{"compound": "MgTa₂N₃", "space_group": "P6₃/mcm", "method": "G₀W₀@HSE06 with spin-orbit coupling", "signed inversion gap at the G0W0 level (negative when bands are inverted) [eV]": -0.04, "G₀W₀ margin of the topological class [eV]": 0.04}
{"compound": "BeZnSi₂As₄", "space_group": "I4̄", "method": "G₀W₀@HSE06 with spin-orbit coupling", "signed inversion gap at the G0W0 level (negative when bands are inverted) [eV]": 2.03, "G₀W₀ margin of the topological class [eV]": 2.03}